Computed values

formula, space group, case, theory, remark, ΔE_f [eV/atom]
CaRu2As2 (calcium ruthenium arsenide), "I4/mmm, #139", -, WC, doubtful: it includes the strain energy of another functional's geometry, -0.64
intermetallic W4Pt5Cu, "P4/mmm, #123", -, MACE-MPA-0 (machine-learned potential), -, -0.21
ordered CdGeP0.5Sb1.5, "C2, #5", -, MS-PBEl, -, 0.02
TiIrO4 (titanium iridium oxide), "I41md, #109", -, r2SCAN+rVV10, doubtful: it includes the strain energy of another functional's geometry, -2.12
Nb2WMo3, Cmmm, -, HSE06, doubtful: it includes the strain energy of another functional's geometry, -0.12
Al3As2Sb, "Pmn21, #31", -, PET-OMAD-S+D3(BJ) (machine-learned potential), -, -0.23
PbSn5Te6, C2/m, -, r²SCAN, -, -0.30
NaAg2Tl3S6, C2/m, -, PBEsol, -, -0.26
SrV3O8 (strontium vanadium oxide), "C2/m, #12", -, PBEsol, -, -2.59
ordered Fe6GaSi0.5Ge0.5, "I4/mmm, #139", -, PBEsol, -, -0.20
Ta2VO6, P-31m, -, HSE06, doubtful: it includes the strain energy of another functional's geometry, -2.84
CoSTe, "P3m1, #156", "nanosheet, 1 layer", r²SCAN, doubtful: it includes the strain energy of another functional's geometry, -0.19